Simulation summary

Within PET-OMAD-S (machine-learned potential), tetragonal GaIn2P3 (No. 119) (biaxially strained by -2.25% in the (001) plane, cell otherwise fixed) is found to have a total energy per atom referenced to zero strain of 11.88 meV atom⁻¹ and a mean in-plane normal stress in the tension-positive convention of -3.775 GPa.
TaCu (P4/mmm) was studied in r2SCAN+rVV10, where its average volume per atom equals 14.7 A^3/atom.
Within r2SCAN+D3(BJ)-ATM, rhombohedral Cu3Rb2KAs2 (No. 166) is found to have a hole conductivity effective mass (directional harmonic mean) of 1.104 m₀.
Within PET-OMat-S (machine-learned potential), hexagonal InPd6Sb (No. 187) is found to have a bulk modulus K of 145 GPa.